| Crystal | Symmetry | Theory | Remark | Magnetic moment per atom [Bohr magnetons per atom] | experimental value |
|---|---|---|---|---|---|
| UNiGa | P-62m, No. 189 | HSE06 hybrid DFT | doubtful: it relaxed to a cell whose proportions differ from the given one's by over 8% | 0.72 | saturation moment per atom 0.433 μB (single crystal, along c) |
| ScCr2AlO6 | R3, No. 146 | TASK | - | 0.60 | - |